Computed values

IrNiRuSi6 in I4mm by PBE => electronic density of states near the Fermi level (within about 0.2 eV) 0.414 states/eV per atom
Hf3Mo3N8Nb2 in Pm, uniaxial strain ε = +3% along [100] by PBEsol => electronic density of states near the Fermi level (within about 0.4 eV) 0.398 states/eV per atom, energy relative to the unstrained structure 10.32 meV per atom, uniaxial tensile stress (negative in compression) 10.55 GPa
CdZn4SeTe4 in R-3m by PBEsol => formation energy -0.2 eV per atom
AsBi2Ga3 in P3m1 by SevenNet-0 (machine-learned potential) => formation energy -0.1 eV per atom
HfPt2SSe5, sheet, -2% uniaxial strain along a shortest lattice vector by PBE (remark: doubtful) => valence band maximum below the vacuum level 5.4 eV
Hf3O8V in C2/m by PBEsol => calculated band gap 0.0 eV
BiSn in Fm-3m by r2SCAN (remark: doubtful) => average Fermi velocity 13.62 10⁵ m/s
Li2NbO6Ta in R-3, +1% [11-20] uniaxial strain, lateral dimensions fixed by PBEsol => energy relative to the unstrained structure 0.732 meV per atom, uniaxial tensile stress (negative in compression) 2.679 GPa